First-principles data

Q: What does r2SCAN meta-GGA give for an O atom (bonded to 1 In and 2 Ga; 2.70 Å from the defect) at an O vacancy holding one H (charge -1; as H on metal; the missing O was bonded to 2 In and 1 Zn; nearest metals Ga at 1.1 Å, Zn at 1.8 Å, Zn at 2.0 Å, In at 3.3 Å and Zn at 3.4 Å) in amorphous In-Ga-Zn oxide (In:Ga:Zn = 3:1:1) (remark: such values missed their lab check; a learned potential made the glass; it may ionize in a larger cell; metals trap two of the electrons, and in HSE06 such forms are almost never as stable as charge +1)?
A: The quadrupole coupling C_Q of ¹⁷O is 5.94 MHz and the field-gradient asymmetry η is 0.31.

Q: What does r2SCAN meta-GGA give for an O atom (bonded to 1 In, 2 Ga and 1 Zn; 2.68 Å from the defect) at interstitial H (charge +1; as a hydroxyl; nearest metals Ga at 2.4 Å, In at 2.7 Å, In at 2.7 Å, Ga at 2.9 Å and Ga at 3.1 Å) in amorphous In-Ga-Zn oxide (In:Ga:Zn = 4:1:1) (remark: such values missed their lab check; a learned potential made the glass)?
A: The quadrupole coupling C_Q of ¹⁷O is 4.28 MHz and the field-gradient asymmetry η is 0.34.

Task: estimate the LAK on r2SCAN geometries result for an O atom (bonded to 2 In and 1 Ga at 1.81 to 2.13 Å) in amorphous 10:1:1 indium-gallium-zinc oxide (defect-free, melt-quenched sample 1) (remark: such values missed their lab check; a learned potential made the glass).
Answer: quadrupole coupling C_Q of ¹⁷O 4.45 MHz

Task: estimate the LAK on r2SCAN geometries result for an O atom (neighbours Zn at 1.92 Å (which has 4 O), In at 2.00 Å (4 O), In at 2.08 Å (5 O); 2.39 Å from the defect) at an O vacancy (charge +2; the missing O was bonded to 3 In; nearest metals In at 2.4 Å, In at 2.6 Å, In at 2.9 Å, Zn at 3.1 Å and In at 4.0 Å) in amorphous InGaZnO4 of low density (4.75 g/cm³) (remark: such values missed their lab check; a learned potential made the glass).
Answer: quadrupole coupling C_Q of ¹⁷O 5.73 MHz and field-gradient asymmetry η 0.48

Q: What does HSE06 on r2SCAN geometries give for an O atom (bonded to 2 Ga and 2 Zn; 3.02 Å from the defect) at an O vacancy (charge 0; the missing O was bonded to 3 In and 1 Ga; nearest metals Ga at 1.6 Å, In at 1.9 Å, In at 2.4 Å, In at 2.4 Å and Ga at 3.5 Å) in amorphous 2:1:2 indium-gallium-zinc oxide (remark: such values missed their lab check; a learned potential made the glass)?
A: The quadrupole coupling C_Q of ¹⁷O is 2.57 MHz.

Q: What does LAK on r2SCAN geometries give for an O atom (bonded to 2 In and 2 Zn; 3.21 Å from the defect) at an O vacancy holding one H (charge +1; as H on metal; the missing O was bonded to 4 Zn; nearest metals Zn at 1.7 Å, Zn at 2.0 Å, Zn at 2.4 Å, Zn at 2.6 Å and Zn at 3.4 Å) in amorphous In-Zn-O with In:Zn = 1:3 (remark: such values missed their lab check; a learned potential made the glass; includes a lasting rearrangement of the glass)?
A: The quadrupole coupling C_Q of ¹⁷O is 1.80 MHz.

Q: What does r2SCAN meta-GGA give for an O atom (bonded to 1 In, 1 Ga and 1 Zn at 1.88 to 2.13 Å) in amorphous 1:4:1 indium-gallium-zinc oxide (defect-free, melt-quenched sample 2) (remark: such values missed their lab check; a learned potential made the glass)?
A: The quadrupole coupling C_Q of ¹⁷O is 2.51 MHz and the field-gradient asymmetry η is 0.40.

Task: estimate the LAK on r2SCAN geometries result for an O atom (bonded to 1 In, 1 Ga and 2 Zn; 3.44 Å from the defect) at an O vacancy (charge 0; the missing O was bonded to 2 Ga and 1 Zn; nearest metals Ga at 1.6 Å, Ga at 1.7 Å, Zn at 1.8 Å, Ga at 3.7 Å and Zn at 3.9 Å) in amorphous 1:3:2 indium-gallium-zinc oxide (remark: such values missed their lab check; a learned potential made the glass).
Answer: quadrupole coupling C_Q of ¹⁷O -1.59 MHz

Q: What does HSE06 on r2SCAN geometries give for an O atom (bonded to 4 Zn at 1.96 to 2.09 Å) in amorphous 1:1:2 indium-gallium-zinc oxide (defect-free, melt-quenched sample 3) (remark: such values missed their lab check; a learned potential made the glass)?
A: The quadrupole coupling C_Q of ¹⁷O is 4.70 MHz.

Task: estimate the HSE06 on r2SCAN geometries result for an O atom (of a hydroxyl; neighbours Ga at 1.94 Å (which has 5 O), Ga at 2.16 Å (5 O); H at 0.978 Å; 0.98 Å from the defect) at interstitial H (charge -1; as a hydroxyl; nearest metals Ga at 2.6 Å, Ga at 2.6 Å, Ga at 2.7 Å, Ga at 2.8 Å and Ga at 2.8 Å) in amorphous In-Ga oxide (In:Ga = 1:5) (remark: such values missed their lab check; a learned potential made the glass; metals trap two of the electrons, and in HSE06 such forms are almost never as stable as charge +1; includes a lasting rearrangement of the glass).
Answer: quadrupole coupling C_Q of ¹⁷O -4.95 MHz and field-gradient asymmetry η 0.73

Q: What does LAK on r2SCAN geometries give for an O atom (bonded to 3 Ga; to 3 Ga and 1 Zn without the defect; 2.75 Å from the defect) at an O vacancy holding one H (charge -1; as H on metal; the missing O was bonded to 3 Ga; nearest metals Ga at 1.6 Å, Ga at 1.8 Å, Ga at 2.1 Å, Ga at 3.4 Å and Ga at 3.4 Å) in amorphous Ga-Zn-O with Ga:Zn = 5:1 (remark: such values missed their lab check; a learned potential made the glass; metals trap two of the electrons, and in HSE06 such forms are almost never as stable as charge +1)?
A: The quadrupole coupling C_Q of ¹⁷O is 3.08 MHz.

Q: What does r2SCAN meta-GGA give for an O atom (bonded to 1 In, 2 Ga and 1 Zn; 3.38 Å from the defect) at an O vacancy holding one H (charge -1; as H on metal; the missing O was bonded to 1 In and 2 Ga; nearest metals Ga at 1.9 Å, In at 2.5 Å, Ga at 2.7 Å, In at 3.0 Å and In at 3.6 Å) in amorphous 1:2:1 indium-gallium-zinc oxide (remark: such values missed their lab check; a learned potential made the glass; metals trap two of the electrons, and in HSE06 such forms are almost never as stable as charge +1; includes a lasting rearrangement of the glass)?
A: The quadrupole coupling C_Q of ¹⁷O is 1.17 MHz and the field-gradient asymmetry η is 0.56.

Q: What does LAK on r2SCAN geometries give for an O atom (bonded to 1 In and 3 Zn at 1.95 to 2.30 Å) in amorphous In-Ga-Zn oxide (In:Ga:Zn = 5:1:6) (defect-free, quenched sample 4) (remark: such values missed their lab check; a learned potential made the glass)?
A: The quadrupole coupling C_Q of ¹⁷O is -1.03 MHz.

Q: What does r2SCAN meta-GGA give for an O atom (bonded to 1 In and 2 Zn; 2.75 Å from the defect) at interstitial H (charge +1; as a hydroxyl; nearest metals Ga at 2.5 Å, Zn at 2.5 Å, Zn at 2.6 Å, Zn at 2.7 Å and In at 2.8 Å) in amorphous In-Ga-Zn oxide (In:Ga:Zn = 1:1:4) (remark: such values missed their lab check; a learned potential made the glass)?
A: The quadrupole coupling C_Q of ¹⁷O is 4.65 MHz and the field-gradient asymmetry η is 0.45.

Task: estimate the HSE06 on r2SCAN geometries result for an O atom (bonded to 1 In and 2 Zn; to 1 In and 3 Zn without the defect; 2.32 Å from the defect) at an O vacancy (charge +2; the missing O was bonded to 2 In, 1 Ga and 1 Zn; nearest metals Zn at 1.8 Å, Ga at 2.5 Å, In at 2.6 Å, In at 2.7 Å and Zn at 3.5 Å) in amorphous 4:2:3 indium-gallium-zinc oxide (remark: such values missed their lab check; a learned potential made the glass; the structure isn't a minimum in HSE06).
Answer: quadrupole coupling C_Q of ¹⁷O 4.53 MHz

Task: estimate the LAK on r2SCAN geometries result for an O atom (bonded to 3 In; 2.35 Å from the defect) at an O vacancy holding two H (charge +2; as one H on metal and a hydroxyl; the missing O was bonded to 4 In; nearest metals In at 2.0 Å, In at 2.1 Å, In at 2.7 Å, In at 2.8 Å and In at 3.8 Å) in amorphous In2O3 (remark: such values missed their lab check; a learned potential made the glass).
Answer: quadrupole coupling C_Q of ¹⁷O 3.17 MHz

Task: estimate the HSE06 on r2SCAN geometries result for an O atom (bonded to 4 In; to 3 In without the defect; 3.77 Å from the defect) at interstitial H (charge -1; as a hydroxyl; nearest metals In at 2.5 Å, In at 2.6 Å, In at 2.6 Å, In at 2.7 Å and In at 3.0 Å) in amorphous In-Zn oxide (In:Zn = 5:1) (remark: such values missed their lab check; a learned potential made the glass; it may ionize in a larger cell; metals trap two of the electrons, and in HSE06 such forms are almost never as stable as charge +1; includes a lasting rearrangement of the glass).
Answer: quadrupole coupling C_Q of ¹⁷O 1.48 MHz

Task: estimate the r2SCAN meta-GGA result for an O atom (bonded to 2 In and 1 Ga at 1.84 to 2.22 Å) in amorphous 2:2:1 indium-gallium-zinc oxide (defect-free, melt-quenched sample 3) (remark: such values missed their lab check; a learned potential made the glass).
Answer: quadrupole coupling C_Q of ¹⁷O 5.52 MHz and field-gradient asymmetry η 0.85

Q: What does HSE06 on r2SCAN geometries give for an O atom (bonded to 3 In; 2.88 Å from the defect) at interstitial H (charge +1; as a hydroxyl; nearest metals In at 2.5 Å, In at 2.6 Å, In at 2.9 Å, In at 3.2 Å and Zn at 3.2 Å) in amorphous In-Zn-O with In:Zn = 1:1 (remark: such values missed their lab check; a learned potential made the glass; includes a lasting rearrangement of the glass)?
A: The quadrupole coupling C_Q of ¹⁷O is 5.14 MHz.

Task: estimate the LAK on r2SCAN geometries result for an O atom (neighbours In at 2.05 Å (which has 5 O), In at 2.08 Å (5 O), In at 2.20 Å (6 O); 2.98 Å from the defect) at an O vacancy (charge +2; the missing O was bonded to 1 In, 1 Ga and 2 Zn; nearest metals Zn at 2.0 Å, Zn at 2.3 Å, In at 2.6 Å, Ga at 2.6 Å and In at 3.3 Å) in amorphous 3:1:2 indium-gallium-zinc oxide (remark: such values missed their lab check; a learned potential made the glass).
Answer: quadrupole coupling C_Q of ¹⁷O -4.06 MHz and field-gradient asymmetry η 0.80

Q: What does r2SCAN with semicore states give for an O atom (bonded to 4 Zn at 2.01 to 2.04 Å) in amorphous Ga-Zn oxide (Ga:Zn = 1:2) (defect-free, quenched sample 1) (remark: such values missed their lab check; a learned potential made the glass)?
A: The quadrupole coupling C_Q of ¹⁷O is 3.57 MHz.

Task: estimate the LAK on r2SCAN geometries result for an O atom (of a hydroxyl; neighbours Zn at 1.91 Å (which has 4 O), Zn at 1.95 Å (4 O), Zn at 2.07 Å (4 O); H at 1.017 Å; 1.02 Å from the defect) at interstitial H (charge +1; as a hydroxyl; nearest metals Zn at 2.2 Å, Zn at 2.4 Å, Zn at 2.5 Å, Ga at 2.7 Å and Zn at 2.9 Å) in amorphous Ga-Zn-O with Ga:Zn = 2:1 (remark: such values missed their lab check; a learned potential made the glass).
Answer: quadrupole coupling C_Q of ¹⁷O -3.66 MHz and field-gradient asymmetry η 0.38

Task: estimate the HSE06 on r2SCAN geometries result for an O atom (bonded to 3 In and 1 Zn; 3.50 Å from the defect) at an O vacancy (charge 0; the missing O was bonded to 2 In, 1 Ga and 1 Zn; nearest metals Zn at 1.4 Å, In at 2.3 Å, In at 2.4 Å, Ga at 2.4 Å and Zn at 3.5 Å) in amorphous 2:1:1 indium-gallium-zinc oxide (remark: such values missed their lab check; a learned potential made the glass; it may ionize in a larger cell).
Answer: quadrupole coupling C_Q of ¹⁷O 2.42 MHz